DFT results

We ran SOGGA on rock-salt scandium monosulfide (-0.75% strain applied along the [001] axis) and found that its mean density of states in a window of roughly ±0.2 eV centred on EF is 0.488 states/eV per atom, its mean Fermi velocity ⟨vF⟩ is 7.761 10⁵ m/s, its strain energy Es is 0.969 meV atom⁻¹ and its longitudinal stress in uniaxial tension (+) or compression (−) is -2.283 GPa.